Crystal	Space group	Case	Functional	Remark	Result
amorphous multicomponent oxide with In, Ga and Zn cations in a mole ratio of 10:1:1	-	Zn atom (bonded to 5 O; 3.86 Å from the defect) at an O vacancy holding one H (charge +1; as H on metal; the missing O was bonded to 3 In and 1 Ga; nearest metals Ga at 1.9 Å, In at 2.3 Å, In at 2.5 Å, In at 2.8 Å and In at 3.5 Å)	LAK on r²SCAN geometries	such values missed their lab check; a learned potential made the glass	nuclear quadrupole coupling constant C_Q of ⁶⁷Zn 16.1 MHz
zinc-blende GaSb	F-43m	Sb on Ga's site, in its lowest form at each charge	DD-r²SCAN	not checked against measurements	elastic dipole P at charge 0, with Pij = P δij (positive for expansion of the host) 8.5 eV
isolated Mn adatom at a close-packed step edge of V(110)	-	-	transition-state theory on PBEsol	the same calculation in r2SCAN+rVV10 missed its lab check on barriers; functionals disagree on its spin; only a scale, as the barrier is under 3 kT	terrace hopping rate per path at 400 °C 1.2e+11 s⁻¹
metal-insulator-metal stack (amorphous HfO2, TaN(001) electrodes, O excess of 4.8 atoms/nm²)	-	Hf atom (bonded to 6 O at 1.98 to 2.60 Å; 2.7 Å from the defect's centre; 2.9 Å into the amorphous HfO2 from the electrode's outer plane) at an N vacancy (0.3 Å outside the electrode's outer plane) in a stack	LAK ΔSCF on r²SCAN geometries	atoms' shifts narrowly missed their lab check; one small model of the interface; the stack has a lower, rebuilt form; includes a wider rearrangement of the stack; atoms move off their sites; a final state screened by an electron from the metal, up to 1 eV under the poorly screened one; the oxide's binding energies are probably too high	Hf 4f binding-energy shift from gaseous HfF4 (Fermi-level reference for the solid, vacuum-level reference for the gas) -8.15 eV